Calculated properties

* pristine tantalum (110) substrate, surface Ta atom (bonded to 2 H and 10 Ta, and to P of the adsorbate; 0.2 Å above the adsorbate-free surface's top heavy atom) beside reacted PH3 (split into P (on Ta) and 3 × H (on Ta)), coverage 0.81 per nm²: PBEsol ΔSCF on r²SCAN+rVV10 geometries (remark: its lab check passed, but had no case like this; other products may be lower) BE(Ta 4f7/2) relative to the Fermi edge with single-line experimental calibration 22.35 eV, Ta 4f7/2 CLS relative to the substrate component 0.78 eV
* clean cubic TaN(100) in a distorted geometry, surface Ta atom (bonded to 5 N, and to N of the adsorbate; 0.5 Å below the adsorbate-free surface's top heavy atom; one of 2 alike) beside intact adsorbed Ta(NMe2)5, coverage 0.65 per nm²: r²SCAN ΔSCF on r²SCAN+rVV10 geometries (remark: its lab check passed, but had no case like this; the thin slab distorts; the surface is metastable, as it has a lower form; partly dissociated, with a bond stretched by over 18%; the slab is probably too thin, so it may be 0.4 eV off; its calibration, in a metal, may not carry over) BE(Ta 4f7/2) relative to the Fermi edge with single-line experimental calibration 23.86 eV